Calculations on PbHgTe2 [R3m] (+2.4% biaxial strain in the (0001) plane) with r²SCAN+D3(BJ) yield a me* of 0.23 m_0.
With LDA, we obtain for an atomically thin sheet of Bi2 Se1 Te2 (+0.75% biaxial strain in its plane) a me* of 0.08 m_0.
With PW91, we obtain for Au2 O4 Pb1 [I41/a, No. 88] (remark: doubtful: the gap is so narrow that the bands may be inverted) a me* of 1.09 m_0.
With r2SCAN, we obtain for diopside (calcium magnesium metasilicate) [C2/c, No. 15] (+2% biaxial strain in the (001) plane) a me* of 0.45 m_0.
With PBE, we obtain for H6 Na3 O7 Ta1 [R3, No. 146] (+0.8% biaxial strain in the (0001) plane) a me* of 0.55 m_0.
Calculations on AgBiNb2O6 [Pmm2] with PBEsol (remark: doubtful: the gap is so narrow that the bands may be inverted) yield a me* of 0.45 m_0.
Calculations on ordered GaSe0.75S0.25 [P3m1, No. 156] with PBEsol+D3(BJ) yield a me* of 0.13 m_0.
Calculations on O2 Sn1 Zn1 [P4mm, No. 99] with r²SCAN+rVV10 yield a me* of 0.52 m_0.
Calculations on barium indium niobate [P4/mmm, No. 123] with vdW-DF2 (remark: doubtful) yield a me* of 0.46 m_0.
Calculations on an atomically thin sheet of Ge2 Se1 Sn2 Te3 (-0.8% biaxial strain in its plane) with rev-vdW-DF2 (remark: doubtful: the gap is so narrow that the bands may be inverted) yield a me* of 0.14 m_0.
Calculations on Cd1 O2 Pb1 [P4mm, No. 99] with GLLB-SC yield a me* of 0.54 m_0.
Calculations on Cs3BrI2 [P4/mmm] (+0.5% biaxial strain in the (001) plane) with PBEsol yield a me* of 0.28 m_0.
Calculations on rock-salt strontium telluride (+1.6% biaxial strain in the (001) plane, other dimensions held) with PBE (remark: doubtful) yield a me* of 0.33 m_0.
With mBJ, we obtain for F4 K1 Mg1 Na1 [I4mm, No. 107] (-2.4% biaxial strain in the (001) plane) a me* of 0.64 m_0.
Calculations on ordered Mg0.5Zn0.5O [R3m, No. 160] (at 4 GPa) with PBEsol yield a me* of 0.25 m_0.
With PBE, we obtain for Ge1 O6 Si2 [C2, No. 5] a me* of 0.53 m_0.